crystal & symmetry & system & method & remark & result \\
\hline
SrYLuF8 & C2 & - & LDA & doubtful: it includes the strain energy of another functional's geometry & mixing enthalpy with respect to C2/m SrY$_{2}$F$_{8}$ and C2/m SrLu$_{2}$F$_{8}$ 0.842 meV per atom \\
Hf4AlC3 & P63/mmc & - & PET-OMat-S (machine-learned potential) & - & VRH shear modulus G 122.7 GPa; polycrystalline Young's modulus (Hill) 296.3 GPa; C$_{11}$ 347.1 GPa; C$_{12}$ 87.80 GPa; C$_{13}$ 83.41 GPa; C$_{33}$ 317.3 GPa \\
TiPt$_{2}$Al & - & (110) slab, ~8 Å thick, outermost Al replaced by Sn & HSE06 & - & computed band-gap energy 0.0 eV \\
LiMgBN2 & I-4m2 & (100) surface, 7.6 Å film & HSEsol & doubtful: it includes the strain energy of another functional's geometry & specific surface energy 0.8 J/m2 \\